V2Se3Te (space group P-6m2), on the lattice of Mo2Se3Te by r²SCAN+D3(BJ) -> lowest optical phonon at the zone centre (negative if imaginary) 14.32 cm⁻¹
Ca2SnTe3 (space group Immm), +2% uniaxial strain along [010], other dimensions held by r2SCAN -> lowest optical phonon at the zone centre (negative if imaginary) -45.63 cm⁻¹, mean electronic relative permittivity 10.32, long-wavelength refractive index (mean over directions) 3.213
Cu2InGaSe2S2 (space group Fmm2, No. 42), -1.5% uniaxial strain along [010] by r2SCAN -> lowest optical phonon at the zone centre (negative if imaginary) 61.33 cm⁻¹
NbSi2 (niobium disilicide) (space group Cmcm, No. 63) by HSE06 -> lowest optical phonon at the zone centre (negative if imaginary) 112.5 cm⁻¹
MgSc2CSn (space group P4/mmm, No. 123) by SevenNet-0 (machine-learned potential) -> lowest optical phonon at the zone centre (negative if imaginary) 97.44 cm⁻¹
Nb2CuCS2 (space group P3m1), -1% biaxial strain in the (11-20) plane by PBEsol -> lowest optical phonon at the zone centre (negative if imaginary) 100.7 cm⁻¹
InGa3PBi3 (space group P3m1, No. 156) by r2SCAN -> lowest optical phonon at the zone centre (negative if imaginary) 22.77 cm⁻¹
scheelite-type ScVO4 (space group I41/a) by PBEsol -> lowest optical phonon at the zone centre (negative if imaginary) 173.7 cm⁻¹
SnGeSi2O8 (space group P2/m, No. 10) by PET-OMAD-S+D3(BJ) (machine-learned potential) -> lowest optical phonon at the zone centre (negative if imaginary) 146.2 cm⁻¹, mean lattice thermal conductivity at 300 K 33.76 W/(m K), mean lattice thermal conductivity at 300 K with a single isotope of each element 35.05 W/(m K)
SnPb2CGe2 (space group I-4m2, No. 119), +1.8% shear strain between [001] and [110] by MACE-MPA-0 (machine-learned potential) -> lowest optical phonon at the zone centre (negative if imaginary) 47.79 cm⁻¹
NbAgRu (space group P63/mmc, No. 194), on the lattice of NbCuAg by HSE06 -> lowest optical phonon at the zone centre (negative if imaginary) -80.20 cm⁻¹
CdZn5S4Se2 (space group P3m1, No. 156), +4.5% shear strain between [0001] and [11-20] by r2SCAN -> lowest optical phonon at the zone centre (negative if imaginary) 30.65 cm⁻¹, mean electronic relative permittivity 5.780, long-wavelength refractive index (mean over directions) 2.404
GeSSe (space group P3m1, No. 156), on the lattice of HfSSe by rVV10 -> lowest optical phonon at the zone centre (negative if imaginary) 14.91 cm⁻¹
InGa6P7 (space group R3m, No. 160) by r2SCAN -> lowest optical phonon at the zone centre (negative if imaginary) 42.04 cm⁻¹, mean lattice thermal conductivity at 300 K 45.32 W/(m K), lattice thermal conductivity across the c axis at 300 K 53.52 W/(m K), lattice thermal conductivity along the c axis at 300 K 28.93 W/(m K), mean lattice thermal conductivity at 300 K with a single isotope of each element 48.09 W/(m K)
ScZn3InO6 (space group R3m, No. 160) by PET-MAD-S 1.6+D3(BJ) (machine-learned potential) -> lowest optical phonon at the zone centre (negative if imaginary) 59.84 cm⁻¹
LiTlRuH6 (space group P312) by PET-OMat-S (machine-learned potential) -> lowest optical phonon at the zone centre (negative if imaginary) 74.18 cm⁻¹
Mg2Zn2S3Te (space group Amm2, No. 38), -1.2% uniaxial strain along [010] by PBEsol -> lowest optical phonon at the zone centre (negative if imaginary) 44.45 cm⁻¹
In2Ga3P3As2 (space group R3m, No. 160) by MACE-MPA-0+D3(BJ) (machine-learned potential) -> lowest optical phonon at the zone centre (negative if imaginary) 38.17 cm⁻¹
WVSiGe3 (space group Amm2, No. 38) by PBEsol -> lowest optical phonon at the zone centre (negative if imaginary) 134.4 cm⁻¹, electron-phonon coupling constant λ 0.199, electrons' mean free path at 300 K 10.78 nm
LaYInGa (space group P4mm, No. 99) by MACE-MPA-0 (machine-learned potential) -> lowest optical phonon at the zone centre (negative if imaginary) 76.04 cm⁻¹
Hf3W2 (space group R-3m) by r2SCAN -> lowest optical phonon at the zone centre (negative if imaginary) 90.91 cm⁻¹
Ge3Si (space group C2/m, No. 12) by r2SCAN -> lowest optical phonon at the zone centre (negative if imaginary) 70.78 cm⁻¹, mean lattice thermal conductivity at 300 K 49.86 W/(m K), mean lattice thermal conductivity at 300 K with a single isotope of each element 58.34 W/(m K)
Al3AsSb2 (space group I-4m2) by PBEsol -> lowest optical phonon at the zone centre (negative if imaginary) 58.70 cm⁻¹
InAlS2 (space group C2/c, No. 15), on the lattice of InAlSe2 by r2SCAN -> lowest optical phonon at the zone centre (negative if imaginary) 25.85 cm⁻¹